Simulation summary

HSE06 on r2SCAN geometries run on amorphous InGaO_x (In/Ga = 1/5), O atom (neighbours Ga at 1.84 Å (which has 4 O), Ga at 1.85 Å (4 O), Ga at 1.96 Å (5 O); H at 2.12 Å; 2.12 Å from the defect) at interstitial H (charge 0; as unbonded H; nearest metals Ga at 2.2 Å, Ga at 2.9 Å, Ga at 3.0 Å, Ga at 3.1 Å and Ga at 3.1 Å) (remark: a learned potential made the glass; this form is never the stable one in HSE06) finished: spin-up minus spin-down s-electron count in the atomic PAW sphere = 0.006 electrons, α minus β p-electron population in the atom's PAW sphere = 0.065 electrons
LAK on r2SCAN geometries run on amorphous Ga-Zn oxide (Ga:Zn = 1:1), Zn atom (neighbours O at 1.97, 2.00, 2.09, 2.10 and 2.12 Å; nearest metal Ga at 2.88 Å; 4.78 Å from the defect) at an O vacancy (charge +1; the missing O was bonded to 2 Ga and 1 Zn; nearest metals Ga at 1.9 Å, Zn at 2.2 Å, Ga at 2.9 Å, Ga at 3.0 Å and Ga at 3.6 Å) (remark: a learned potential made the glass; this form is never the stable one in HSE06) finished: spin-up minus spin-down s-electron count in the atomic PAW sphere = 0.002 electrons, α minus β p-electron population in the atom's PAW sphere = 0.002 electrons, on-site d spin population (PAW sphere) = 0.008 electrons
LAK on r2SCAN geometries run on amorphous phase of In-Ga-Zn-O with 1:1:2 cation stoichiometry, Zn atom (neighbours O at 1.87, 1.96 and 1.99 Å; nearest metal Zn at 2.73 Å; 4.22 Å from the defect) at an O vacancy holding one H (charge 0; as H on metal; the missing O was bonded to 1 Ga and 2 Zn; nearest metals Ga at 1.8 Å, Zn at 2.1 Å, Zn at 2.7 Å, Zn at 2.8 Å and Zn at 3.7 Å) (remark: a learned potential made the glass; it may ionize in a larger cell; this form is never the stable one in HSE06) finished: spin-up minus spin-down s-electron count in the atomic PAW sphere = 0.025 electrons, α minus β p-electron population in the atom's PAW sphere = 0.031 electrons, on-site d spin population (PAW sphere) = 0.014 electrons
LAK on r2SCAN geometries run on amorphous InGaZnO4 of low density (5.53 g/cm³), Ga atom (neighbours O at 1.83, 1.84, 1.86 and 1.90 Å; nearest metal Zn at 3.02 Å; 4.4 Å from the defect) at an O vacancy (charge +1; the missing O was bonded to 2 Ga and 2 Zn; nearest metals Zn at 1.8 Å, Ga at 2.1 Å, Ga at 2.4 Å, Zn at 2.6 Å and Ga at 3.1 Å) (remark: a learned potential made the glass; this form is never the stable one in HSE06) finished: spin-up minus spin-down s-electron count in the atomic PAW sphere = 0.002 electrons, α minus β p-electron population in the atom's PAW sphere = 0.003 electrons, on-site d spin population (PAW sphere) = 0.001 electrons
r2SCAN run on amorphous Ga2O3, O atom (neighbours Ga at 1.86 Å (which has 4 O), Ga at 1.93 Å (3 O), Ga at 1.96 Å (6 O); 3.17 Å from the defect) at interstitial H (charge 0; as a hydroxyl; nearest metals Ga at 2.4 Å, Ga at 2.6 Å, Ga at 2.6 Å, Ga at 3.2 Å and Ga at 3.2 Å) (remark: a learned potential made the glass; this form is never the stable one in HSE06) finished: spin-up minus spin-down s-electron count in the atomic PAW sphere = 0.013 electrons, α minus β p-electron population in the atom's PAW sphere = 0.053 electrons
r2SCAN run on amorphous In-Ga oxide (In:Ga = 1:1), In atom (neighbours O at 2.12, 2.15, 2.18, 2.20, 2.26 and 2.34 Å; nearest metal Ga at 3.05 Å; 4.8 Å from the defect) at an O vacancy (charge +1; the missing O was bonded to 1 In and 2 Ga; nearest metals Ga at 1.7 Å, Ga at 1.8 Å, In at 2.5 Å, In at 3.5 Å and In at 3.8 Å) (remark: a learned potential made the glass; this form is never the stable one in HSE06) finished: spin-up minus spin-down s-electron count in the atomic PAW sphere = 0.002 electrons, α minus β p-electron population in the atom's PAW sphere = 0.001 electrons, on-site d spin population (PAW sphere) = 0.001 electrons
LAK on r2SCAN geometries run on amorphous GaZnO_x (Ga/Zn = 1/5), Zn atom (neighbours O at 1.84, 1.85 and 1.93 Å; nearest metal Zn at 2.78 Å; 4.46 Å from the defect) at an O vacancy (charge +1; the missing O was bonded to 5 Zn; nearest metals Zn at 2.2 Å, Zn at 2.2 Å, Zn at 2.3 Å, Zn at 2.4 Å and Zn at 2.7 Å) (remark: a learned potential made the glass; it may ionize in a larger cell; this form is never the stable one in HSE06) finished: spin-up minus spin-down s-electron count in the atomic PAW sphere = 0.003 electrons, α minus β p-electron population in the atom's PAW sphere = 0.003 electrons, on-site d spin population (PAW sphere) = 0.002 electrons
HSE06 on r2SCAN geometries run on amorphous Ga-Zn oxide (Ga:Zn = 2:1), Ga atom (neighbours O at 1.80, 1.81, 1.87 and 1.95 Å; nearest metal Ga at 3.10 Å; 3.39 Å from the defect) at interstitial H (charge 0; as H on metal; nearest metals Zn at 1.7 Å, Zn at 2.8 Å, Ga at 3.2 Å, Ga at 3.3 Å and Ga at 3.4 Å) (remark: a learned potential made the glass; this form is never the stable one in HSE06) finished: spin-up minus spin-down s-electron count in the atomic PAW sphere = 0.000 electrons, α minus β p-electron population in the atom's PAW sphere = -0.001 electrons, on-site d spin population (PAW sphere) = 0.000 electrons